Simulation summary

crystal	symmetry	theory	result
Ba2ZrOSe3	#71	r²SCAN+rVV10 shifted to the HSE06 gap	refractive index at long wavelengths 2.48; electronic permittivity 6.15; refractive index at 589 nm 2.78; birefringence at long wavelengths 0.220; birefringence at 589 nm 0.481; onset of direct absorption at 1 per μm 2.14 eV
ordered CsMg0.5Zn0.5Cl3	#166	r²SCAN+rVV10 shifted to the HSE06 gap	refractive index at long wavelengths 1.75; electronic permittivity 3.07; refractive index at 589 nm 1.77; birefringence at long wavelengths 0.003; birefringence at 589 nm 0.003; Abbe number 46
TaOBr2	#12	r²SCAN+rVV10 shifted to the HSE06 gap	refractive index at long wavelengths 2.32; electronic permittivity 5.38; refractive index at 589 nm 2.50; birefringence at long wavelengths 0.351; birefringence at 589 nm 0.496; onset of direct absorption at 1 per μm 2.16 eV
InCrO3	R-3	r²SCAN+U shifted to the HSE06 gap	refractive index at long wavelengths 2.10; electronic permittivity 4.40; refractive index at 589 nm 2.15; birefringence at long wavelengths 0.033; birefringence at 589 nm 0.034; Abbe number 27
PaCl4	#141	r²SCAN+rVV10 shifted to the HSE06 gap	refractive index at long wavelengths 1.89; electronic permittivity 3.58; refractive index at 589 nm 1.93; birefringence at long wavelengths 0.050; birefringence at 589 nm 0.057; Abbe number 34
MgNiSnO(PO4)2	Pnma	r²SCAN+U shifted to the HSE06 gap	refractive index at long wavelengths 1.67; electronic permittivity 2.80; refractive index at 589 nm 1.69; birefringence at long wavelengths 0.034; birefringence at 589 nm 0.035; Abbe number 59
CsYP2Se7	C2	r²SCAN+rVV10 shifted to the HSE06 gap	refractive index at long wavelengths 2.38; electronic permittivity 5.67; refractive index at 589 nm 2.59; birefringence at long wavelengths 0.075; birefringence at 589 nm 0.152; onset of direct absorption at 1 per μm 2.50 eV
K5CuSb2	#166	r²SCAN+rVV10 shifted to the HSE06 gap	refractive index at long wavelengths 2.51; electronic permittivity 6.32; refractive index at 589 nm 3.28; birefringence at long wavelengths 0.449; birefringence at 589 nm 1.227; onset of direct absorption at 1 per μm 2.00 eV